{"compound": "CsIn7S9", "space_group": "Pmmn", "system": "at 600 K", "method": "r2SCAN+rVV10", "median phonon group velocity (heat-carrying modes, minimum-κ direction) [km s⁻¹]": 0.97, "median heat-carrier lifetime in the least thermally conductive direction [ps]": 6.5}
{"compound": "CsSmZnTe3", "space_group": "Cmcm", "system": "at 300 K", "method": "r2SCAN+rVV10", "median phonon group velocity (heat-carrying modes, minimum-κ direction) [km s⁻¹]": 0.78, "median heat-carrier lifetime in the least thermally conductive direction [ps]": 14}